Computed values

Crystal; Case; Method; Remark; E(TS) − E(adsorbed state) [eV]; TS energy relative to separated reactants [eV]; Overall energy barrier, desorption included (largest energy rise from any state to any later state) [eV]
amorphous SiO2 with 4.1 OH per nm²; etch step (*O)2SiF(OH) + HF(g) + NH3(g) → (*O)2SiF2 + H2O(g) + NH3(g) (HF replacing OH, with NH3 as the proton's relay), at a site where one Si atom starts bonded to F at 1.59, O at 1.59, O at 1.61, O at 1.63 Å, 1.45 nm² cell; r²SCAN+rVV10; "this method missed its lab check on barriers; a higher saddle may lie on the way; a lower path may exist; one patch of a glass that a learned potential made; one site of one small amorphous model; the products lie above the transition state; the reference surface relaxed to a lower form; the saddle covers only a later part of the step; the surface is metastable, as it has a lower form"; 0.62; -1.12; 1.45